Computed values

HSE06 run on C [No. 227], magnesium-vacancy complex, charge -1, spin 3/2, about C2h symmetry, nucleus: C with 4 C at 1.54 to 1.55 Å, 2.42 Å from the atom with the most spin, mean of 4 alike (remark: the ground state is unsure) finished: smallest-magnitude principal component of the carbon-13 HFC tensor = 6.51 MHz, middle principal component of the carbon-13 HFC tensor (ordered by magnitude) = 6.54 MHz, largest-magnitude principal value of the ¹³C hyperfine tensor = 10.8 MHz, core polarisation term of the ¹³C isotropic HFCC = -1.29 MHz
HSE06 run on 4H-SiC [P63mc], B on Si's site next to C on Si's site, 4H polytype, charge 0, spin 1/2, on the quasi-cubic site of Si and the quasi-cubic site of Si, about C1 symmetry, nucleus: C with 4 C at 1.57 to 1.67 Å, part of the defect, 1.57 Å from the atom with the most spin finished: smallest-magnitude principal component of the carbon-13 HFC tensor = -22.6 MHz, middle principal component of the carbon-13 HFC tensor (ordered by magnitude) = -24.0 MHz, largest-magnitude principal value of the ¹³C hyperfine tensor = -25.0 MHz, core polarisation term of the ¹³C isotropic HFCC = 2.65 MHz